Computed values

Within HSE, hexagonal MoP ((11-20) in-plane biaxial strain of +3%) is found to have a density of electronic states g(E) within roughly 0.2 eV on either side of the Fermi level of 0.299 states/eV per atom, an average Fermi velocity of 7.700 10⁵ m/s, a strain-induced change in total energy of 41.08 meV/atom and an average of the two in-plane principal stresses (tension taken as positive) of 14.99 GPa.